Simulation summary

DFT-PBEsol run on ReSc17Zr18 in C2 finished: formation energy = 0.02 eV per atom